Calculated properties

ordered AgBr₀.₅Cl₀.₅ (P4/mmm, no. 123)
functional: LDA
ΔE_mix vs. Fm-3m AgCl and Fm-3m AgBr: 9.678 meV/atom